DFT results

crystal; symmetry; theory; remark; ΔH_mix relative to Li2BeSn (F-43m) and Li2BeGe (F-43m) [meV/atom]
Li8Be4Sn3Ge; P-43m; HSEsol; doubtful: it includes the strain energy of another functional's geometry; 9.027